With optB86b-vdW on r²SCAN geometries, we obtain for iridium diffusion via vacancies in NNb (space group P-6m2, No. 187) (substitutional on the N site, paired with a N vacancy, chemical potentials limited by the elemental phases or spontaneous vacancy formation, competing compounds neglected) (remark: the same calculation in r2SCAN missed its lab check; diffusion in real samples may be far faster) a Nb-rich activation energy for diffusion via equilibrium vacancies of 4.15 eV and a N-rich activation energy for diffusion via equilibrium vacancies of 6.82 eV.
With r2SCAN, we obtain for substitutional scandium on the silicon site in zinc-blende CSi (ground-state structure at each charge state q) (remark: the spin is unsure; one charge would lose its carrier to a band; not checked against measurements) a (0/+) level relative to the valence band maximum of -0.17 eV, a ∂(ε(+1/0) − E_VBM)/∂P of 0 meV/GPa and a pressure coefficient of EC − ε(+1/0) of -3 meV/GPa.
Calculations on polar orthorhombic (Pca21) HfO2 with Sc on 6.25% of the cation sites and compensating vacancies on 1.56% of the O sites ((111) film at 0% biaxial strain, one quasi-random Hf30Sc2O63 cell, uniform polarization reversal with oxygen crossing the cation planes, through Pbcm) with r2SCAN (remark: not checked against measurements) yield a ferroelectric switching barrier of 178.6 meV per formula unit, a relative energy of the reversed state (initial state = 0, dopants not redistributed) of 1.8 meV per formula unit and a Psp (half the switching charge along c) of 68.5 μC/cm².
With ωB97X-D3(BJ), we obtain for gaseous Cr(CO)5(OH2)⁻ (doublet, in loosely held pieces, anion of: aquapentacarbonylchromium) a ZPE correction of 1.756 eV.
Calculations on In-Lu co-doped h-BN-like AlN (8.33% In, 8.33% Lu of cation sites), constrained to be planar (σ = 0, single SQS configuration, Al40In4Lu4N48) with r²SCAN+rVV10 yield a CN_eff(N) of 4.3 and an average bond length lav of N of 1.980 Å.
With LAK ΔSCF on r²SCAN geometries, we obtain for an O atom (neighbours Zn at 1.91 Å (which has 4 O), Zn at 1.99 Å (4 O), In at 2.09 Å (5 O), Zn at 2.13 Å (6 O); 3.18 Å from the defect) at an O vacancy holding one H (charge +1; as H on metal; the missing O was bonded to 1 In and 3 Zn; nearest metals Zn at 2.0 Å, In at 2.2 Å, Zn at 2.3 Å, In at 3.0 Å and Zn at 3.1 Å) in amorphous In-Zn oxide (In:Zn = 1:1) (remark: not checked against measurements; a learned potential made the glass; includes a lasting rearrangement of the glass; without the cell's charged background, about 0.2 eV higher per unit of positive charge) an O 1s chemical shift in binding energy, referenced to the average of all O sites in the defect-free film of 0.08 eV.
With r²SCAN on HSE06 geometries, we obtain for the copper-scandium pair (Cu_i–Sc_Hf) in monoclinic HfO2 (charge +1, spin 1/2, about C1 symmetry, nucleus: Sc with 7 O at 2.05 to 2.33 Å and 1 Cu at 2.51 Å, part of the defect, 2.51 Å from the atom with the most spin) (remark: transition-metal guests' couplings missed their lab check) an a_iso(⁴⁵Sc) of -5.84 MHz and an anisotropic hyperfine constant b of ⁴⁵Sc (A∥ = a + 2b) of 0.24 MHz.
Calculations on a Zn atom (bonded to 4 O; 3.87 Å from the defect) at an O vacancy holding one H (charge +1; as H on metal; the missing O was bonded to 1 In and 3 Zn; nearest metals Zn at 1.9 Å, Zn at 1.9 Å, In at 2.4 Å, Zn at 2.8 Å and In at 3.0 Å) in a-In-Zn-O (cation ratio In:Zn = 1:2) with LAK on r²SCAN geometries (remark: such values missed their lab check; a learned potential made the glass; includes a lasting rearrangement of the glass) yield a ⁶⁷Zn C_Q of -20.8 MHz.
With LAK on r²SCAN geometries, we obtain for a Ga atom (bonded to 6 O; to 5 O without the defect; 2.57 Å from the defect) at an O vacancy (charge +2; the missing O was bonded to 1 In and 2 Ga; nearest metals In at 1.9 Å, Ga at 2.0 Å, Ga at 2.6 Å, Ga at 2.7 Å and In at 3.3 Å) in amorphous In-Ga oxide (In:Ga = 1:5) (remark: such values missed their lab check; a learned potential made the glass; includes a lasting rearrangement of the glass) a ⁷¹Ga quadrupolar coupling constant C_Q of -11.5 MHz.
Calculations on interstitial O next to a vacancy of Ni in Ni5Al3 (space group Cmmm) (vacancy on the 2a Ni site, with the a axis shorter than b) with PBEsol + defect scattering theory (remark: not checked against measurements) yield a direction-averaged residual resistivity per atomic percent in the dilute limit of 29.8 μΩ cm per at.%.
With HSE06, we obtain for substitutional cobalt on the indium site in cubic In2O3 (6-coordinate In site, mean In–O bond length 2.18 Å, spin-only moments 4 μB (charge 0) and 3 μB (charge -1)) (remark: such values missed their lab check) a lattice relaxation energy in charge state 0, starting from the relaxed structure of charge state -1 of 0.86 eV, a Huang–Rhys factor S for relaxation in charge state 0 from the geometry of charge state -1 of 16, an effective phonon frequency ħΩ for charge state 0 in the 0/-1 configuration coordinate diagram of 50 meV, a lattice relaxation energy in charge state -1, starting from the relaxed structure of charge state 0 of 0.87 eV, a Huang–Rhys factor S for relaxation in charge state -1 from the geometry of charge state 0 of 17 and an effective phonon frequency ħΩ for charge state -1 in the 0/-1 configuration coordinate diagram of 46 meV.
Calculations on Te on O's site in monoclinic ZrO2 (space group P21/c) (charge +1, spin 1/2, on the O site with 3 Zr at a mean 2.09 Å, about C1 symmetry, nucleus: O with 3 Zr at 2.11 to 2.37 Å and 1 Te at 2.40 Å, 2.4 Å from the atom with the most spin) with HSE06 (remark: this charge is never the stable one) yield a ¹⁷O principal hyperfine coupling constant (smallest in magnitude) of -33.5 MHz, a principal component of A(¹⁷O) with the second-largest magnitude of -34.0 MHz, a ¹⁷O HFC principal value Aii (greatest in magnitude) of -110 MHz and a core spin-polarisation contribution to A_iso(¹⁷O) of 21.7 MHz.
Calculations on C on Si's site near the interface of nitrided SiO2 on the polar faces of 4H-SiC (1.1 Å into the 4H-SiC from interface 2, the C face, (000-1), of 4H-SiC against nitrided SiO2, at a site bonded to 2 C + 2 N) with r2SCAN (remark: one site in one model; includes a wider rearrangement of the stack; its rebonding leaves an atom further out short of a bond; not converged with the cell's size; the same calculation in HSE06 missed its lab check) yield a U_eff (q = +1) of 0.28 eV.
With HSE06 on r²SCAN geometries, we obtain for MgZnO2 in space group Pmc2₁ doped to 1.3×10²¹ cm⁻³ with Si on the Mg sublattice (6.25% of sites) (ordered alloy phase, periodic dopants in the neutral charge state, undoped r2SCAN lattice vectors, spin-orbit effects omitted) (remark: this method missed its lab check) an absorption-edge blueshift of the pristine host in the rigid-band approximation (RBA) at equivalent electron doping of 1.617 eV, an optical effective mass for the same electron doping modeled by a rigid Fermi-level shift in the undoped host of 0.575 m_0 and an unscreened ħω_p (undoped host, rigid bands, same electron concentration) of 2.52 eV.
Calculations on an O vacancy near the interface of SiO2 on the polar faces of Al0.25Ga0.75N (4.1 Å into the amorphous SiO2 from interface 2, the N face, (000-1), of Al0.25Ga0.75N against SiO2, at a site bonded to 2 Si) with HSE06 (remark: one site in one model; this method missed its lab check) yield a U_eff (q = +1) of -0.20 eV.
Calculations on an O atom (neighbours Ga at 1.82 Å (which has 4 O), Zn at 2.00 Å (3 O), In at 2.11 Å (5 O), Zn at 2.24 Å (6 O); 2.41 Å from the defect) at an O vacancy holding one H (charge -1; as H on metal; the missing O was bonded to 1 In and 2 Zn; nearest metals Zn at 1.8 Å, In at 1.9 Å, Zn at 1.9 Å, In at 3.1 Å and Ga at 3.5 Å) in amorphous InGaZnO_x (In/Ga/Zn molar ratio 3/1/2) with HSE06 on r²SCAN geometries (remark: such values missed their lab check; a learned potential made the glass; it may ionize in a larger cell; metals trap two of the electrons, and in HSE06 such forms are almost never as stable as charge +1; the sign means little, as η is near 1) yield a ¹⁷O quadrupolar coupling constant C_Q of 2.50 MHz and an asymmetry parameter η of the electric field gradient tensor of 0.86.
Calculations on the reaction AlH(CH3)2* → Al(CH3)2* + H* on Al-terminated RuAl(100) precovered with 2.5 Me-amd per nm² (1.61 nm² cell, Me-amd: N,N'-dimethylacetamidinate) with harmonic transition-state theory on rev-vdW-DF2 (remark: this method missed its lab check on clean surfaces' barriers) yield a log10 of the forward rate constant in s⁻¹ at 200 °C of 4.0, a log10 of the forward rate constant in s⁻¹ at 300 °C of 5.7, a log10 of the forward rate constant in s⁻¹ at 400 °C of 6.8, a log10 of the backward rate constant in site⁻¹ s⁻¹ at 300 °C and unit coverages of 10.5 and a log10 of the unblocked reaction probability per gas-surface encounter at 300 °C (no blocking by the layer) of -0.1.
Calculations on As on N's site next to Mg on Ga's site in wurtzite GaN (space group P63mc) (charge 0, spin 1/2, about C3v symmetry) with r²SCAN on HSE06 geometries yield a total spin-up minus spin-down population of the As atoms of 0.48 electrons, a total spin-up minus spin-down population of the Ga atoms of 0.05 electrons, a total spin-up minus spin-down population of the Mg atoms of 0.05 electrons and a total spin-up minus spin-down population of the N atoms of 0.42 electrons.
With r²SCAN ΔSCF on r²SCAN+rVV10 geometries, we obtain for a Si atom (bonded to 3 O and C, and to N of the surface) of intact adsorbed Si(nPr)(OMe)3 on bare TiN(100) (coverage 0.56 per nm²) (remark: not checked against measurements) an initial-state part of the Si 2p3/2 shift (relative to Si bonded to 3 O and C in gaseous Si(nPr)(OMe)3, after adding the adsorbate-free surface's work function) of 0.67 eV.
With PBEsol on r²SCAN+rVV10 geometries, we obtain for a shorted capacitor of wurtzite Al0.67Sc0.33N (0001) between Pt(111) electrodes (8 cation planes thick, ordered alloy with zigzag chains of the rarer cation, fcc Pt strained to fit the film, abrupt single-domain model, polarized from bottom to top, with one added N atom in the layer of cation plane 7 from the bottom, one per 55 Å², neutral cell) (remark: not checked against measurements) a ΔEf(added N), N2 reference at 0 K, uncorrected of 2.56 eV.
With HSE06, we obtain for the carbon-aluminum pair (C_i–Al_Si) in diamond cubic Si (spin state with total moment 1 μB for defect charge 0 and 0 μB for defect charge -1, metastable form of the defect at charge 0) (remark: such values missed their lab check) a lattice relaxation energy in charge state 0, starting from the relaxed structure of charge state -1 of 0.10 eV, a Huang–Rhys factor S for relaxation in charge state 0 from the geometry of charge state -1 of 3.3, an effective phonon frequency ħΩ for charge state 0 in the 0/-1 configuration coordinate diagram of 31 meV, a lattice relaxation energy in charge state -1, starting from the relaxed structure of charge state 0 of 0.10 eV, a Huang–Rhys factor S for relaxation in charge state -1 from the geometry of charge state 0 of 3.3 and an effective phonon frequency ħΩ for charge state -1 in the 0/-1 configuration coordinate diagram of 32 meV.
Calculations on CH3CH(CH3)NCHCHNC(CH3)CH3 on the Al-terminated (10-11) surface of Ni2Al3 with rev-vdW-DF2 yield a net charge of the adsorbed species by Bader analysis of -2.45 e, a work-function difference between the surface with and without the adsorbate, one adsorbate per 1.93 nm² of -0.30 eV and a highest-frequency harmonic mode of the adsorbate of 3067 cm⁻¹.
Calculations on the surface reaction BH3* → BH2* + H* over Ru(0001) at a Me-amd coverage of 3.1 per nm² (1.59 nm² cell, Me-amd: N,N'-dimethylacetamidinate) with harmonic transition-state theory on rev-vdW-DF2 (remark: this method missed its lab check on clean surfaces' barriers) yield a log10 of the forward rate constant in s⁻¹ at 200 °C of 11.9, a log10 of the forward rate constant in s⁻¹ at 300 °C of 12.1, a log10 of the forward rate constant in s⁻¹ at 400 °C of 12.4 and a log10 of the backward rate constant in site⁻¹ s⁻¹ at 300 °C and unit coverages of 11.6.
Calculations on the cleavage of the Si–O bond by aqueous OH⁻ in the Si(OSiH3)(OH)2-OSiH3 cluster model of SiO2 (with 1 more explicit water and 1 M etchant, adduct-forming associative path) with DLPNO-CCSD(T)/CBS//B3LYP-D4 plus ωB97M-V/SMD solvation (remark: this method missed its lab check; the change with temperature is unreliable; with so few waters the barrier may be far off) yield a log10 of the Eyring rate constant per bond (s⁻¹) at 80 °C and 1 M etchant of 4.3.
With HSE06, we obtain for substitutional silicon on the selenium site in ordered GeSe0.25S0.75 (space group P-1, No. 2) (alloy with ordered site occupancies) (remark: a further charge may be stable) a minimum stable charge state of -2 e.
Calculations on wurtzite CdS (P6₃mc) with an In-for-Cd substitution of 6.25%, 1.2×10²¹ per cm³ (neutral dopants periodically arranged on sites of 3m symmetry, undoped lattice constants from r2SCAN+rVV10) with r2SCAN (remark: not checked against measurements) yield a mean nearest-neighbour distance of indium of 2.542 Å, a minimum nearest-neighbour distance of In of 2.540 Å, a longest bond distance from In to its first coordination shell of 2.546 Å, a deviation of the indium position from the ideal site of 0.02 Å and an average first-shell distance around the replaced atom in the undoped lattice of 2.534 Å.
Calculations on the Si(CH3)3 + HBr abstraction channel of the gas-phase Br + SiH(CH3)3 reaction with PBE0-D3(BJ)//ωB97X-D3(BJ) yield a molar reaction enthalpy ΔrH at T = 298 K of 17.3 kJ mol⁻¹.
With PBEsol on HSE06 geometries, we obtain for substitutional chromium on the germanium site in rutile GeO2 (charge -1, spin 3/2, about D2h symmetry, nucleus: Cr with 6 O at 1.94 to 1.97 Å, part of the defect and with the most spin) (remark: not checked against measurements) a ⁵³Cr quadrupole coupling constant of 3.88 MHz.
With r²SCAN ΔSCF on r²SCAN+rVV10 geometries, we obtain for an F atom (in F2N; bonded to N; accepting an H bond from O; one of 2 alike) of reacted NF3 (split into F2N (on Ge) and F (on Si)) on Si0.5Ge0.5(100) with OH and H coadsorbed at the Si and Ge sites, respectively, of every dimer, on alternate sides of the row (at a coverage of 0.82/nm²) (remark: one random arrangement of the alloy; other products may be lower; less sure, as electrons probably drifted into a level that the hole pulls down) a binding energy Eb of the fluorine 1s level with respect to the vacuum level of the surface without adsorbates (calibrated to one measured line) of 690.28 eV.
With HISS, we obtain for a V_O complex with 2 N replacing 2 neighboring O, near the a-SiO2/a-InGaZnO4 interface (0.3 Å deep in a-SiO2, measured from interface 1) (remark: one site in one model; a metastable level in HSE06; the same calculation in HSE06 missed its lab check) a -1/-2 trap level above the valence band edge of amorphous InGaZnO4 of 3.02 eV.
Calculations on carbon on the oxygen site near the interface of a-HfO2 on a-InGaZn4O7 (6.2 Å deep in a-InGaZn4O7, measured from interface 1) with HISS (remark: one site in one model; a metastable level in HSE06; includes a wider rearrangement of the stack; an unsure charge correction; the same calculation in HSE06 missed its lab check) yield a +5/+4 trap level above the valence band edge of amorphous InGaZn4O7 of 1.50 eV.
With RPBE on r²SCAN geometries, we obtain for lanthanum diffusion via vacancies in NTa (space group P-62m, No. 189) (replacing tantalum, with a tantalum-site vacancy as its partner) (remark: the same calculation in r2SCAN missed its lab check; may not be converged with the cell's size; a structure wasn't relaxed in its final electronic state) an activation energy of diffusion at a fixed vacancy concentration of 4.33 eV.